Crystal, Symmetry, Theory, Remark, Density of states within about 0.2 eV of the Fermi energy [states/eV per atom]
IPW, #187, LDA, -, 0.561
AlAsInN, #25, LAK, "doubtful: the k-mesh, or the interpolation on it, may be too coarse", 0.245